Compound & Space group & Theory & Remark & Formation energy referenced to the R3m phases of Ru$_2$IrCo$_2$ and Ru$_2$CuCo$_2$ [meV/atom] \\
\hline
Co$_6$Ir$_2$CuRu$_6$ & Cm & GAM & not the ground state; doubtful: it includes the strain energy of another functional's geometry & 19.24 \\
Co$_6$IrCu$_2$Ru$_6$ & Cm & DFT-HSE06 & not the ground state; doubtful: it includes the strain energy of another functional's geometry & 6.137 \\